## aqueous half-reaction [SnCl4(H2O)2] + 2 e⁻ ⇌ [SnCl4]²⁻ + 2 H2O
ωB97M-V/C-PCM//B3LYP-D4 with no outer waters and a literature proton hydration energy results
remark: the same calculation in ωB97M-V/SMD missed its lab check
standard reduction potential vs SHE: 0.46 V

## aqueous half-reaction [RuF3(OH)2(H2O)]⁻ + e⁻ ⇌ [RuF3(OH)2(H2O)]²⁻
r2SCAN-D4/SMD//B3LYP-D4 with 12 explicit outer waters results
remark: the method's mean absolute error on like measurements is 0.30 V
standard reduction potential vs SHE: -0.20 V

## the aqueous half-reaction [MoO2F2(H2O)2] + H⁺ + e⁻ ⇌ [MoOF2(OH)(H2O)2]
ωB97M-V/SMD//B3LYP-D4 with no outer waters results
remark: this method missed its lab check; the method's mean absolute error on like measurements is 0.49 V; a structure keeps a stray imaginary mode
standard reduction potential vs SHE: 0.23 V

## aqueous half-reaction [Sn(OH)(H2O)5]³⁺ + 2 e⁻ ⇌ [Sn(OH)(H2O)3]⁺ + 2 H2O
PBE0-D3(BJ)/SMD//B3LYP-D4 with 12 explicit outer waters results
remark: the method's mean absolute error on like measurements is 0.19 V
standard reduction potential vs SHE: 0.30 V

## aqueous half-reaction [Cu(NH3)(H2O)4]²⁺ + e⁻ ⇌ [Cu(NH3)(H2O)2]⁺ + 2 H2O
ωB97M-V/C-PCM//B3LYP-D4 with no outer waters and a literature proton hydration energy results
remark: the same calculation in ωB97M-V/SMD missed its lab check
standard reduction potential vs SHE: 1.06 V

## aqueous half-reaction [RuOF3(OH)(H2O)] + 2 H⁺ + 2 e⁻ ⇌ [RuF3(OH)(H2O)2]
PBE0-D3(BJ)/SMD//B3LYP-D4 with 12 explicit outer waters results
remark: the method's mean absolute error on like measurements is 0.19 V; a closed shell was kept, though an open one is lower
standard reduction potential vs SHE: 1.75 V

## aqueous half-reaction [CrF2(H2O)4]⁺ + e⁻ ⇌ [CrF2(H2O)3] + H2O
LC-ωPBE-D3(BJ)/SMD//B3LYP-D4 with no outer waters and a literature proton hydration energy results
remark: the same calculation in ωB97M-V/SMD missed its lab check; the method's mean absolute error on like measurements is 0.44 V
standard reduction potential vs SHE: -0.37 V

## the aqueous half-reaction [Co(OH)3(H2O)3] + H⁺ + e⁻ ⇌ [Co(OH)2(H2O)4]
PBE0-D3(BJ)/SMD//B3LYP-D4 with no outer waters results
remark: the same calculation in ωB97M-V/SMD missed its lab check; the method's mean absolute error on like measurements is 0.38 V
standard reduction potential vs SHE: 1.67 V

## aqueous half-reaction [Mn(H2O)6]³⁺ + e⁻ ⇌ [Mn(H2O)6]²⁺
ωB97M-V/C-PCM//B3LYP-D4 with no outer waters and a literature proton hydration energy results
remark: the same calculation in ωB97M-V/SMD missed its lab check
standard reduction potential vs SHE: 3.27 V

## aqueous half-reaction [Cu(H3SiO4)(H2O)5]⁺ + e⁻ ⇌ [Cu(H3SiO4)(H2O)] + 4 H2O, ligand, in any protonation state: silicate
ωB97M-V/SMD//B3LYP-D4 with 12 explicit outer waters results
remark: the method's mean absolute error on like measurements is 0.19 V
standard reduction potential vs SHE: 0.01 V

## aqueous half-reaction [MoO2Cl(OH)2]²⁻ + H2O + H⁺ + e⁻ ⇌ [MoCl(OH)5]²⁻
r2SCAN-D4/SMD//B3LYP-D4 with 12 explicit outer waters results
remark: the method's mean absolute error on like measurements is 0.30 V
standard reduction potential vs SHE: -0.33 V

## [Ru(C$_{2}$O$_{4}$)(H$_{2}$O)$_{4}$]⁺(aq)/[Ru(C$_{2}$O$_{4}$)(H$_{2}$O)$_{4}$](aq) half-cell, ligand, in any protonation state: oxalate
PBE0-D3(BJ)/SMD//B3LYP-D4 with 12 explicit outer waters results
remark: the method's mean absolute error on like measurements is 0.19 V
standard reduction potential vs SHE: -0.24 V

## the aqueous half-reaction [MoOF5(OH)]²⁻ + e⁻ ⇌ [MoOF5(OH)]³⁻
ωB97M-V/SMD//B3LYP-D4 with no outer waters and a literature proton hydration energy results
remark: this method missed its lab check; the method's mean absolute error on like measurements is 0.49 V
standard reduction potential vs SHE: -0.82 V

## aqueous half-reaction [MoOF(OH)2(H2O)2] + H⁺ + e⁻ ⇌ [MoF(OH)3(H2O)2]
ωB97M-V/SMD//B3LYP-D4 with no outer waters results
remark: this method missed its lab check; the method's mean absolute error on like measurements is 0.49 V
standard reduction potential vs SHE: -0.25 V

## the aqueous half-reaction [Ce(C2O4)(H2O)6]²⁺ + e⁻ ⇌ [Ce(C2O4)(H2O)6]⁺, ligand, in any protonation state: oxalate
ωB97M-V/SMD//B3LYP-D4 with no outer waters and a literature proton hydration energy results
remark: this method missed its lab check; the method's mean absolute error on like measurements is 0.49 V
standard reduction potential vs SHE: 2.18 V

## [VCl$_{2}$(H$_{2}$O)$_{4}$]⁺(aq)/[VCl$_{2}$(H$_{2}$O)$_{4}$](aq) half-cell
ωB97M-V/SMD//B3LYP-D4 with no outer waters and a literature proton hydration energy results
remark: this method missed its lab check; the method's mean absolute error on like measurements is 0.49 V
standard reduction potential vs SHE: 0.33 V

## aqueous half-reaction [MoOCl2(OH)(H2O)2] + e⁻ ⇌ [MoCl2(OH)3(H2O)]⁻
r2SCAN-D4/SMD//B3LYP-D4 with 12 explicit outer waters results
remark: the method's mean absolute error on like measurements is 0.30 V
standard reduction potential vs SHE: -0.43 V

## aqueous half-reaction [FeF4(H2O)2]⁻ + e⁻ ⇌ [FeF4]²⁻ + 2 H2O
ωB97M-V/SMD//B3LYP-D4 with no outer waters and a literature proton hydration energy results
remark: this method missed its lab check; the method's mean absolute error on like measurements is 0.49 V
standard reduction potential vs SHE: -0.23 V

## aqueous half-reaction [Pd(OH)2(H2O)4]²⁺ + 2 e⁻ ⇌ [Pd(OH)2(H2O)2] + 2 H2O
r2SCAN-D4/SMD//B3LYP-D4 with no outer waters and a literature proton hydration energy results
remark: the same calculation in ωB97M-V/SMD missed its lab check; the method's mean absolute error on like measurements is 0.26 V
standard reduction potential vs SHE: 1.33 V

## 2-electron reduction of [AuCl(OH)(H$_{2}$O)$_{2}$]⁺ to [AuCl(OH)]⁻ and 2 H$_{2}$O in aqueous solution
r2SCAN-D4/SMD//B3LYP-D4 with 12 explicit outer waters results
remark: the method's mean absolute error on like measurements is 0.30 V
standard reduction potential vs SHE: 0.93 V

## the aqueous half-reaction [CoF3(H2O)3] + e⁻ ⇌ [CoF3(H2O)2]⁻ + H2O
LC-ωPBE-D3(BJ)/SMD//B3LYP-D4 with no outer waters and a literature proton hydration energy results
remark: the same calculation in ωB97M-V/SMD missed its lab check; the method's mean absolute error on like measurements is 0.44 V
standard reduction potential vs SHE: 1.50 V

## the aqueous half-reaction [Cu(OH)(H2O)5]²⁺ + e⁻ ⇌ [Cu(OH)(H2O)5]⁺
ωB97M-V/SMD//B3LYP-D4 with no outer waters and a literature proton hydration energy results
remark: this method missed its lab check; the method's mean absolute error on like measurements is 0.49 V; a ligand is largely a radical, so the oxidation state is only formal
standard reduction potential vs SHE: 2.63 V

## aqueous half-reaction [Cr(OH)(H2O)5]²⁺ + e⁻ ⇌ [Cr(OH)(H2O)4]⁺ + H2O
PBE0-D3(BJ)/SMD//B3LYP-D4 with 12 explicit outer waters results
remark: the method's mean absolute error on like measurements is 0.19 V
standard reduction potential vs SHE: -0.48 V

## the aqueous half-reaction [Cu(C4H13N3)(H2O)2]²⁺ + e⁻ ⇌ [Cu(C4H13N3)(H2O)]⁺ + H2O, ligand, in any protonation state: diethylenetriamine
LC-ωPBE-D3(BJ)/SMD//B3LYP-D4 with no outer waters and a literature proton hydration energy results
remark: the same calculation in ωB97M-V/SMD missed its lab check; the method's mean absolute error on like measurements is 0.44 V
standard reduction potential vs SHE: -0.09 V

## aqueous half-reaction [VO2Cl(H2O)3] + H⁺ + e⁻ ⇌ [VOCl(OH)(H2O)2] + H2O
ωB97M-V/SMD//B3LYP-D4 with 12 explicit outer waters results
remark: the method's mean absolute error on like measurements is 0.19 V
standard reduction potential vs SHE: 1.32 V

## aqueous half-reaction [Cu(C6H5N3)(H2O)5]²⁺ + e⁻ ⇌ [Cu(C6H5N3)(H2O)2]⁺ + 3 H2O, ligand, in any protonation state: benzotriazole
LC-ωPBE-D3(BJ)/SMD//B3LYP-D4 with no outer waters and a literature proton hydration energy results
remark: the same calculation in ωB97M-V/SMD missed its lab check; the method's mean absolute error on like measurements is 0.44 V; a structure keeps a stray imaginary mode
standard reduction potential vs SHE: 0.98 V

## aqueous half-reaction [MoOF4(OH)]²⁻ + H⁺ + e⁻ ⇌ [MoF4(OH)2]²⁻
LC-ωPBE-D3(BJ)/SMD//B3LYP-D4 with no outer waters results
remark: the same calculation in ωB97M-V/SMD missed its lab check; the method's mean absolute error on like measurements is 0.44 V
standard reduction potential vs SHE: -0.14 V

## aqueous half-reaction [VOF3(H2O)2] + e⁻ ⇌ [VOF3(H2O)]⁻ + H2O
PBE0-D3(BJ)/SMD//B3LYP-D4 with 12 explicit outer waters results
remark: the method's mean absolute error on like measurements is 0.19 V
standard reduction potential vs SHE: 1.21 V

## aqueous half-reaction [Cr(OH)2(H2O)4]⁺ + e⁻ ⇌ [Cr(OH)2(H2O)2] + 2 H2O
r2SCAN-D4/SMD//B3LYP-D4 with 12 explicit outer waters results
remark: the method's mean absolute error on like measurements is 0.30 V
standard reduction potential vs SHE: -1.19 V

## aqueous half-reaction [AsO(OH)3] + 2 H⁺ + 2 e⁻ ⇌ [As(OH)3] + H2O
LC-ωPBE-D3(BJ)/SMD//B3LYP-D4 with no outer waters results
remark: the same calculation in ωB97M-V/SMD missed its lab check; the method's mean absolute error on like measurements is 0.44 V
standard reduction potential vs SHE: 0.57 V

## aqueous half-reaction [Fe(NH3)3(H2O)3]³⁺ + e⁻ ⇌ [Fe(NH3)3(H2O)3]²⁺
r2SCAN-D4/SMD//B3LYP-D4 with 12 explicit outer waters results
remark: the method's mean absolute error on like measurements is 0.30 V
standard reduction potential vs SHE: 0.39 V

## the aqueous half-reaction [TeO2(OH)4]²⁻ + 2 H⁺ + 2 e⁻ ⇌ [TeO2(OH)2]²⁻ + 2 H2O
r2SCAN-D4/SMD//B3LYP-D4 with 12 explicit outer waters results
remark: the method's mean absolute error on like measurements is 0.30 V
standard reduction potential vs SHE: 0.82 V